Simulation summary

Crystal & Symmetry & Case & Method & Calculated bandgap energy [eV] \\
\hline
Sn2Ti2Sc2O & I4/mmm & - & HSE06 & 0.00 \\
AuZr3C & Cmcm & - & r²SCAN+SOC & 0.00 \\
AgCl & - & film with its surfaces parallel to the (001) planes, ≈8 Å thick, Ag → Na substitution at the outermost Ag sites & BLYP & 1.72 \\
YS2(001) surface & P21/c & 11.6 Å thick film & HSE06 & 2.31 \\